Computed values

adatom of Zr on free-standing monolayer ZrNCl (β)
functional: hybrid DFT (HSE06)
remark: depends on the cell's size; the same atoms are lower as another defect; such values missed their lab check
transition level above valence band (+2/+1): 1.86 eV
transition level below conduction band (+2/+1): 1.03 eV
transition level relative to the vacuum level (+2/+1): -5.57 eV

m-hafnium dioxide, Ca substitutional on Hf neighboring a C substitutional on O (Ca_Hf–C_O), in its lowest form at each charge
functional: DD-r2SCAN
remark: the pair may not be bound; its two charges lie on unlike sites or axes; not checked against measurements
transition level above valence band (-1/-3): 4.21 eV
pressure coefficient of the transition level's height above the valence band (-1/-3): 20 meV/GPa
pressure coefficient of the transition level's depth below the conduction band (-1/-3): -12 meV/GPa

diamond cubic Si (space group Fd-3m), Ga on Si's site next to Sn on Si's site, net spin 1 μB at charge 0 and 0 μB at charge -1
functional: hybrid DFT (HSE06)
remark: the pair isn't bound at some charges
transition level above valence band (0/-1): 0.21 eV
transition level below conduction band (0/-1): 0.93 eV

InAlP2 (space group P-4m2), Bi substitutional on Al
functional: hybrid DFT (HSE06)
remark: spin-orbit coupling matters here, and is left out
transition level above valence band (+2/+1): 0.40 eV
transition level below conduction band (+2/+1): 1.86 eV
transition level above valence band (+1/0): 0.91 eV
transition level below conduction band (+1/0): 1.35 eV

cubic ordered In0.25Al0.75As (space group #215), H substitutional on As (H_As), an ordered alloy
functional: G0W0 from r2SCAN + r2SCAN relaxation energies
remark: not converged with the cell's size; not checked against measurements
transition level above valence band (+2/0): 0.78 eV
transition level above valence band (0/-1): 1.75 eV
transition level above valence band (-1/-2): 1.86 eV

cubic magnesium monoxide (MgO) (space group #225), Ga substitutional on Mg (Ga_Mg), net spin 0 μB at charge +1 and 1 μB at charge 0
functional: DFT (r2SCAN)
remark: one charge is never the lowest (negative U); this method missed its lab check
transition level above valence band (+1/0): 5.10 eV
transition level below conduction band (+1/0): 0.59 eV

adatom of In on free-standing pentagonal monolayer PdSe2
functional: r2SCAN+rVV10 + SOC
remark: such values missed their lab check
transition level above valence band (+1/0): 0.79 eV
transition level below conduction band (+1/0): 0.82 eV
transition level relative to the vacuum level (+1/0): -4.82 eV
transition level above valence band (0/-1): 1.38 eV
transition level below conduction band (0/-1): 0.22 eV
transition level relative to the vacuum level (0/-1): -4.22 eV

Sc on Hf's site in free-standing monolayer 1T-HfS2
functional: r2SCAN+rVV10 + SOC
remark: a shallow level, mostly set by the cell's size; depends on the cell's size; such values missed their lab check
transition level above valence band (0/-1): 0.22 eV
transition level below conduction band (0/-1): 1.35 eV
transition level relative to the vacuum level (0/-1): -6.42 eV